Computed values

* LiN3 in R-3m, +1.12% shear strain between [0001] and [1-100]: PBEsol elastic strain energy -0.067 meV atom⁻¹, τ -0.169 GPa
* Au in Fm-3m, -2.4% uniaxial strain along [110]: r²SCAN+D3(BJ) (remark: doubtful: the k-mesh, or the interpolation on it, may be too coarse) elastic strain energy 0.968 meV atom⁻¹, uniaxial normal stress (compression negative) -2.902 GPa
* Ta3O8 in Pmma, uniaxial [010] strain of -1.5%: SevenNet-l3i5 (machine-learned potential) elastic strain energy 4.447 meV atom⁻¹, uniaxial normal stress (compression negative) -6.383 GPa
* chalcopyrite ZnSiAs2 in I-42d, -3.6% biaxial strain in the (110) plane: r2SCAN elastic strain energy 30.51 meV atom⁻¹, mean in-plane normal stress in the tension-positive convention -6.407 GPa